Computed values

trigonal dititanium carbide (P-3m1) by DFT-LDA -> density of electronic states g(E) within roughly 0.2 eV on either side of the Fermi level 0.738 states/eV per atom, avg. Fermi velocity vF 2.523 10⁵ m/s
tetragonal Fe5AlSi4 (P4/mmm) by DFT (r2SCAN) -> density of electronic states g(E) within roughly 0.2 eV on either side of the Fermi level 0.233 states/eV per atom